RPBE predicts that a B27 TiSi(001) slab (7.4 Å slab) has a density of states within about 0.2 eV of the Fermi level of 1.019 states/eV per atom.

GGA-PBEsol predicts that orthorhombic scandium zirconium gallium germanide (ScZrGa2Ge2) (Amm2) has a density of states within about 0.2 eV of the Fermi level of 0.377 states/eV per atom.